Simulation summary

Q: What does MACE-MPA-0 (machine-learned potential) give for hexagonal DyLaRu6B4 in P6/mmm?
A: The compression modulus is 182 GPa.